| formula | functional | energy per atom referenced to the P$\bar{4}$m2 structure [meV/atom] |
|---|---|---|
| CuPt-ordered GaAlAs$_2$ | r2SCAN meta-GGA | -1.18 |